[DFT-r2SCAN] K₂LiO₂₄Si₈Ti₄ (space group P1̄): bulk modulus = 76 GPa
[r2SCAN+rVV10] As₈In₂₂MnSe₂₄Si (space group Cm): bulk modulus = 33 GPa